Calculations on a Si dangling bond (backed by two Ge and one O) near the interface of HfO2/SiO2 on Si0.75Ge0.25(001) strained to Si (0.4 Å into the Si0.75Ge0.25 from interface 4, the lower (001) face of Si0.75Ge0.25 against SiO2, total charge 0, reaction: Si-H + NH3 → Si-NH2 + H2) with r²SCAN+rVV10 (remark: one path at one site in one model; the products have a lower arrangement; not checked against measurements) yield an energy of the reaction end point, taking the isolated charge-neutral passivated site plus NH3(g) as zero of -0.43 eV.